| Formula | Space group | Functional | Result |
|---|---|---|---|
| ordered TiGe1.5Si0.5 | Pmma | r²SCAN | unscreened plasma energy ħω_pl 3.0 eV; ⟨v_F²⟩^(1/2) 0.46 ×10⁶ m/s; spin-summed density of states at the Fermi energy 0.25 per eV per atom; total e–ph coupling constant 0.19; transport electron-phonon coupling constant 0.20; phonon energy ħω where cumulative λtr(ω) reaches λtr/2 30 meV |
| Ti3O2 | R-3c | r²SCAN | unscreened plasma energy ħω_pl 1.8 eV; ⟨v_F²⟩^(1/2) 0.24 ×10⁶ m/s; logarithmic average phonon frequency ω_log 27 meV; λ-weighted rms phonon frequency √⟨ω²⟩ 34 meV; λ⟨ω²⟩ 260 meV²; energy below which phonons contribute 50% of the EPC constant λ 27 meV |
| hexagonal Laves phase CaMg2 | - | r²SCAN | unscreened plasma energy ħω_pl 4.2 eV; ⟨v_F²⟩^(1/2) 0.60 ×10⁶ m/s; logarithmic average phonon frequency ω_log 18 meV; λ-weighted rms phonon frequency √⟨ω²⟩ 20 meV; λ⟨ω²⟩ 87 meV²; energy below which phonons contribute 50% of the EPC constant λ 20 meV |
| Nb3Ga2 | P4/mbm | r²SCAN | plasma energy ħω_p along a 3.1 eV; ħω_p,c 4.7 eV |
| TmCuAl | P-62m | r²SCAN | plasma energy ħω_p along a 4.0 eV; ħω_p,c 4.8 eV |
| CaGaSn | P63/mmc | r²SCAN | plasma energy ħω_p along a 1.6 eV; ħω_p,c 1.9 eV |
| SrGaSn | P63/mmc | r²SCAN | unscreened plasma energy ħω_pl 1.9 eV; ⟨v_F²⟩^(1/2) 0.50 ×10⁶ m/s; logarithmic average phonon frequency ω_log 7.7 meV; λ-weighted rms phonon frequency √⟨ω²⟩ 11 meV; λ⟨ω²⟩ 29 meV²; energy below which phonons contribute 50% of the EPC constant λ 5.8 meV |
| Zr5AlSn3 | P63/mcm | r²SCAN | plasma energy ħω_p along a 1.9 eV; ħω_p,c 4.0 eV |
| LaRhIr | Imma | r²SCAN | plasma energy ħω_p along a 3.2 eV; ωp (E ∥ b) 3.1 eV; ħω_p,c 3.0 eV |
| ScCu2Si2 | I4/mmm | r²SCAN | plasma energy ħω_p along a 4.7 eV; ħω_p,c 4.2 eV |
| BaSc2Sb2O | P4/mmm | PBEsol with spin–orbit coupling | unscreened plasma energy ħω_pl 2.2 eV; ⟨v_F²⟩^(1/2) 0.45 ×10⁶ m/s; spin-summed density of states at the Fermi energy 0.22 per eV per atom; total e–ph coupling constant 0.20; transport electron-phonon coupling constant 0.21; phonon energy ħω where cumulative λtr(ω) reaches λtr/2 22 meV |
| Nb7Ru | I4/mmm | r²SCAN | plasma energy ħω_p along a 7.0 eV; ħω_p,c 5.5 eV |
| C15 TiCr2 | - | r²SCAN | unscreened plasma energy ħω_pl 4.2 eV; ⟨v_F²⟩^(1/2) 0.44 ×10⁶ m/s; spin-summed density of states at the Fermi energy 0.46 per eV per atom; total e–ph coupling constant 0.24; transport electron-phonon coupling constant 0.24; phonon energy ħω where cumulative λtr(ω) reaches λtr/2 31 meV |
| NdPdP | P63/mmc | r²SCAN | unscreened plasma energy ħω_pl 2.8 eV; ⟨v_F²⟩^(1/2) 0.46 ×10⁶ m/s; spin-summed density of states at the Fermi energy 0.29 per eV per atom; total e–ph coupling constant 0.26; transport electron-phonon coupling constant 0.30; phonon energy ħω where cumulative λtr(ω) reaches λtr/2 17 meV |
| Nb3Ni2Si | Fd-3m | r²SCAN | unscreened plasma energy ħω_pl 1.6 eV; ⟨v_F²⟩^(1/2) 0.14 ×10⁶ m/s; spin-summed density of states at the Fermi energy 0.78 per eV per atom; total e–ph coupling constant 0.68; transport electron-phonon coupling constant 0.68; phonon energy ħω where cumulative λtr(ω) reaches λtr/2 16 meV |
| TaB | Cmcm | PBEsol with spin–orbit coupling | plasma energy ħω_p along a 3.9 eV; ωp (E ∥ b) 4.8 eV; ħω_p,c 4.8 eV |
| V2CP MAX phase | - | r²SCAN | plasma energy ħω_p along a 3.8 eV; ħω_p,c 4.8 eV |
| DyRh2Si2 | I4/mmm | r²SCAN | plasma energy ħω_p along a 3.8 eV; ħω_p,c 5.4 eV |
| CaPd2Al3 | P6/mmm | r²SCAN | unscreened plasma energy ħω_pl 4.3 eV; ⟨v_F²⟩^(1/2) 0.57 ×10⁶ m/s; logarithmic average phonon frequency ω_log 19 meV; λ-weighted rms phonon frequency √⟨ω²⟩ 24 meV; λ⟨ω²⟩ 200 meV²; energy below which phonons contribute 50% of the EPC constant λ 18 meV |
| HoRhIn5 | P4/mmm | r²SCAN | plasma energy ħω_p along a 5.3 eV; ħω_p,c 4.2 eV |
| Co3SnGe2 | P6/mmm | PBEsol with spin–orbit coupling | unscreened plasma energy ħω_pl 5.0 eV; ⟨v_F²⟩^(1/2) 0.62 ×10⁶ m/s; spin-summed density of states at the Fermi energy 0.35 per eV per atom; total e–ph coupling constant 0.25; transport electron-phonon coupling constant 0.21; phonon energy ħω where cumulative λtr(ω) reaches λtr/2 15 meV |
| Y3MgRh4 | R-3m | r²SCAN | unscreened plasma energy ħω_pl 5.0 eV; ⟨v_F²⟩^(1/2) 0.73 ×10⁶ m/s; logarithmic average phonon frequency ω_log 13 meV; λ-weighted rms phonon frequency √⟨ω²⟩ 17 meV; λ⟨ω²⟩ 38 meV²; energy below which phonons contribute 50% of the EPC constant λ 14 meV |
| LaCuSi | P63/mmc | r²SCAN | plasma energy ħω_p along a 2.7 eV; ħω_p,c 1.4 eV |
| Ca2NiGa | R3m | r²SCAN | unscreened plasma energy ħω_pl 4.5 eV; ⟨v_F²⟩^(1/2) 0.51 ×10⁶ m/s; spin-summed density of states at the Fermi energy 0.82 per eV per atom; total e–ph coupling constant 0.57; transport electron-phonon coupling constant 0.52; phonon energy ħω where cumulative λtr(ω) reaches λtr/2 11 meV |